Calculated properties

Calculations on a substitutional La impurity at the Hf site (La_Hf) in polar orthorhombic HfO2 (Pca2_1, orthorhombic) (charge +1, spin 1, about C1 symmetry, nucleus: La with 8 O at 2.28 to 3.03 Å, part of the defect, 4.7 Å from the atom with the most spin) with HSE (remark: a lower, rearranged state exists; the defect's images may have set the spin's place; the electron may be partly the host's own; the isotropic part lacks core polarization) yield a principal ¹³⁹La hyperfine value (smallest in size) of 34.5 MHz, a principal ¹³⁹La hyperfine value (middle in size) of 61.5 MHz and a principal ¹³⁹La hyperfine value (largest in size) of 115 MHz.
Calculations on the band of the Si-O stretch of O bonded to Hf and Si (mixed with the bend of OH bonded to Si; motion of the slab's own bonds; the lower in wavenumber of 2 such; 2 modes per cell) at the reacting site after the step O-H* + O-Hf(NEtMe)3* → (O)2Hf(NEtMe)2* + HNEtMe (earlier: Hf(NEtMe)4 binds at O-H and loses NEtMe as HNEtMe) on SiO2 (amorphous, surface OH: 4.1 nm⁻²) (cell area 1.5 nm²) with rev-vdW-DF2 (remark: such values missed their lab check in r2SCAN+rVV10; one small patch, and a learned potential made the glass; the product may have lower forms) yield a harmonic wavenumber (intensity-weighted mean) of 939 cm-1.